Simulation summary

Nb₄W₂CoNi (R3̄m, no. 166), (0001) in-plane biaxial strain of +1%; DFT-LDA; calculated E_gap 0.0 eV